TiTaNbMo6 (P312)
functional: LDA
density of states N(E) averaged over approximately E_F ± 0.2 eV: 0.715 states/eV per atom